Computed values

Within r2SCAN, SC16 GaAs in Pa-3 (+0.8% biaxial strain in the (001) plane) is found to have an E_strained − E_unstrained of 1.169 meV per atom and an average of the two in-plane principal stresses (tension taken as positive) of 1.143 GPa.